Computed values

[r2SCAN] magnesium zinc sulfide Mg2ZnS3 (Cc, #9): highest longitudinal piezoelectric constant e = 0.30 C/m2, maximum longitudinal piezoelectric strain coefficient = 4.2 pC/N, max. shear d coefficient = 7.6 pC/N, unsigned hydrostatic piezo coefficient d_h = 0.0 pC/N, longitudinal piezoelectric g constant maximised over direction = 66.3 mV m/N, maximum k_t² = 1.3 %
[r2SCAN+rVV10 and r2SCAN] Sr2ZnBiSb (Cmc21): highest longitudinal piezoelectric constant e = 0.82 C/m2, maximum longitudinal piezoelectric strain coefficient = 36.2 pC/N, max. shear d coefficient = 47.2 pC/N, unsigned hydrostatic piezo coefficient d_h = 9.4 pC/N, longitudinal piezoelectric g constant maximised over direction = 176 mV m/N, maximum k_t² = 9.0 %